DD-RSH-CAM gives Ru(i) in ceria (cerium dioxide) an E(3+/4+) - E_VBM of 2.28 eV, an E_CBM - E(3+/4+) of 2.67 eV, an E(2+/3+) - E_VBM of 2.64 eV and an E_CBM - E(2+/3+) of 2.31 eV.